Mo (Im-3m), Cl_Mo + O_i defect complex, separated by 4.08 Å, 1 host atom adjacent to both, 5 Mo around O, 108-site supercell by RPBE on rescaled r2SCAN geometries (remark: not checked against measurements; the interaction reaches far, so further shells and periodic images may matter) → binding energy Eb (positive values indicate an attractive interaction) 0.254 eV